single Os atom adsorbed on Rh(110) by transition-state theory on RPBE with PBEsol's prefactor (remark: the same calculation in r2SCAN+rVV10 missed its lab check on barriers; functionals disagree on its spin) -> Γ_hop per path in the easiest direction at 25 °C 120 s⁻¹, Γ_hop per path in the easiest direction at 100 °C 13000 s⁻¹, Γ_hop per path in the easiest direction at 250 °C 2.7e+06 s⁻¹, Γ_hop per path in the easiest direction at 400 °C 5.1e+07 s⁻¹
4H-SiC [P63mc], S on C's site next to S on C's site, 4H polytype, charge +1, spin 1/2, on the hexagonal site of C and the quasi-cubic site of C, about Cs symmetry by DD-PBE0 on HSE06 geometries -> integrated spin density summed over all C sites 0.29 electrons, integrated spin density summed over all S sites 0.02 electrons, integrated spin density summed over all Si sites 0.69 electrons